Simulation summary

HISS + one-dimensional multiphonon theory with HSE06 coupling gives the Li-F pair (Li_Zn–F_i) in InGaZnO4 (IGZO) [P2/m, #10] (cation-ordered cell, M = 3 μB at charge +1, M = 2 μB at charge 0, metastable structure in charge state 0) (remark: the same atoms are lower as another defect; from an extrapolated curve; other routes probably dominate; such values missed their lab check badly, and real capture can be far faster) a direct nonradiative multiphonon electron capture cross section at T = 300 K, initial charge state +1 of 1.9e-22 cm².

binary-encounter-Bethe (BEB) theory on G0W0 levels//ωB97X-D3(BJ) predicts that gaseous F3NO (name: trifluoramine oxide) (remark: not checked against measurements) has a 15 eV total electron ionisation (EI) cross-section of 0.0378 Å², a 20 eV total electron ionisation (EI) cross-section of 0.716 Å², a 30 eV total electron ionisation (EI) cross-section of 2.58 Å², a 50 eV total electron ionisation (EI) cross-section of 4.86 Å², a 70 eV total electron ionisation (EI) cross-section of 5.91 Å² and a 100 eV total electron ionisation (EI) cross-section of 6.45 Å².

rev-vdW-DF2 predicts that the band of the O-H stretch of hydrogen-bonded OH bonded to Ge (the higher in wavenumber of 2 such; one mode per cell) at the reacting site before the step Ge-O-H* + Hf(NMe2)4 → Ge-O-Hf(NMe2)3* + HNMe2 (earlier: GeCl4 binds at O-H and loses Cl as HCl, then H2O replaces the grafted group's Cl with OH, releasing HCl (three times)) on (101) surface of α-cristobalite SiO2 with 4.9 Q³ silanols/nm² (1.6 nm² per periodic cell) has a d_avg of the bonds involved in the stretching mode of 0.990 Å.

HSE06-D3(BJ)//r2SCAN+rVV10 predicts that the etch step (*Ge)2(*GeF)GeF + Cl2(g) → (*Ge)2GeClF + *GeClF (Cl2 breaking the Ge-Ge dimer bond) on (2×1)-reconstructed Ge(100) surface with each dimer atom capped by a single F (A_cell = 1.28 nm²) (remark: a state is metallic, and so sensitive to the k-mesh; its electronic state is in doubt; its k-points omit Γ, so the gap may be too wide) has a computed thin-slab energy gap at the reaction saddle point, taking surface states into account of 0.04 eV.